Computed values

At the PET-OMat-S (machine-learned potential) level, Ca2FeRu3Si2P2 (C2) shows an arithmetic mean of the Voigt and Reuss shear moduli of 75.36 GPa, an E$_{VRH}$ of 184.8 GPa, an ω$_{max}$(Γ) of the simulation cell of 413.4 cm⁻¹, an alloy formation enthalpy from the I4mm parent compounds CaFe$_2$SiP and CaRu$_2$SiP of 13.42 meV atom⁻¹, a ν (Hill average) of 0.226 and a polycrystalline longitudinal sound velocity of 6.096 km s⁻¹.
According to TASK, the (100) surface plane of KHBr$_2$ (I4/mcm) (3.6 Å thick layer) has an ionisation energy of 7.15 eV.
At the hybrid DFT (HSE06) level, a Ga atom occupying a Bi lattice site (GaBi) in rhombohedral perovskite BiAlO$_3$ (1/8 substitution) shows a calculated maximum bandgap in the neighbourhood of the Fermi energy of 4.196 eV and a calculated ε(lowest unoccupied) − ε(highest occupied) of 4.196 eV.
According to DFT (r2SCAN), the (110) surface plane of La$_2$AgCu (Pmc2$_1$) (3.7 Å thick layer) has an average nearest-neighbor distance of 2.818 Å, a film thickness (nucleus to nucleus) of 2.886 Å and a closest atom–atom distance of 2.691 Å.
According to HSEsol, Cs$_2$RbNbOF$_5$ (I4mm) (remark: doubtful: a missing or small moment may come from starting with too little spin, or none) has an average DOS within approximately ±0.4 eV of the Fermi level of 0.279 states/eV per atom.
At the DFT (r2SCAN) level, the (100) surface plane of Sr$_2$TaO$_4$ (I4/mmm) (6.0 Å thick layer) shows a workfunction of 2.56 eV.
At the MS0 level, the (110) surface plane of CaPtAl$_4$ (Cmcm) (12.1 Å thick layer) (remark: doubtful: the cells may differ in a second way, such as a distortion that only some of them made, so their differences needn't come from the stated change) shows a workfunction of 3.57 eV.
According to HISS, a (010) film of Fe2P2O7 (about 12 Å thick, with Cr for the outermost Fe) has a largest local spin magnetic moment μ$_{spin}$ of 3.584 Bohr magnetons.
According to r2SCAN+D3(BJ)-ATM, the (100) surface of BaH2TeO2F4 (Pmn21) (16.4 Å film) has an E$_{surf}$ of 0.30 J m⁻².
At the SevenNet-0 (machine-learned potential) level, Li$_2$NbVSe$_4$ (P-6m2) shows a volume per atom of 18.0 A^3/atom.
According to TM, a Se atom occupying a Cl lattice site (SeCl) in CsYSnCl$_6$ (P312) (x_Se = 16.7%) has a net spin magnetic moment per cell of 1 Bohr magnetons and a largest local spin magnetic moment μ$_{spin}$ of 0.295 Bohr magnetons.
At the r2SCAN+SOC level, Pd substituting for Pt in Ta3Pt (Pm-3n) (1 in 8) shows an average DOS within approximately ±0.4 eV of the Fermi level of 0.913 states/eV per atom.
At the DFT (r2SCAN) level, the (110) surface plane of CaLa$_4$Ag$_5$ (P4/mmm) (5.2 Å thick layer) shows an average nearest-neighbor distance of 3.044 Å, a film thickness (nucleus to nucleus) of 2.899 Å and a closest atom–atom distance of 3.020 Å.
At the HISS level, the (100) surface plane of YFe$_4$As$_2$ (P4$_2$/mnm) (3.6 Å thick layer) shows an average DOS within approximately ±0.2 eV of the Fermi level of 0.295 states/eV per atom, a DOS spin polarization near E$_F$ of 52.81 % and a largest local spin magnetic moment μ$_{spin}$ of 3.054 Bohr magnetons.
According to DFT (r2SCAN), the (100) surface plane of Ta$_3$Ge$_2$ (P4/mbm) (13.6 Å thick layer) has an average nearest-neighbor distance of 2.607 Å, a film thickness (nucleus to nucleus) of 12.35 Å and a closest atom–atom distance of 2.564 Å.
At the hybrid DFT (HSE06) level, the (010) surface plane of Sr$_3$PdP$_4$ (Immm) (13.6 Å thick layer) shows a calculated bandgap of 0.00 eV.